Computed values

Q: What does RPBE give for Rh_Si in cobalt disilicide (Fm-3m) (remark: not checked against measurements)?
A: The defect formation energy relative to the lowest-energy Rh site at the Co-rich limit where a native defect becomes spontaneous is 1.04 eV, the defect formation energy relative to the lowest-energy Rh site at the Si-rich limit where a native defect becomes spontaneous is 2.40 eV and the formation energy relative to the most stable Rh site, at the midpoint of the chemical potential range is 1.72 eV.